DFT results

We ran HISS on an O vacancy with added 2 F near the interface of amorphous HfO2 on amorphous SiO2 (2.0 Å into the amorphous HfO2 from interface 1) (remark: one site in one model; involves a charge at which the stack's own anions bond to each other; the same calculation in HSE06 missed its lab check) and found that its Et − Ev (+2/0), a-HfO₂ is 1.57 eV.